Simulation summary

We ran r²SCAN on Mn2GeTe2F2 (P-4m2, no. 115) and found that its calculated band gap Eg is 0.37 eV.